{"formula": "chlorine solute at the Σ3[1-10](112) symmetrical tilt grain boundary in body-centered cubic molybdenum", "case": "one solute atom per 0.73 nm²", "xc": "DFT (r2SCAN)", "remark": "this method missed its lab check", "lowest segregation energy, referenced to a substitutional site in bulk Mo (negative values favour segregation) [eV]": -0.63}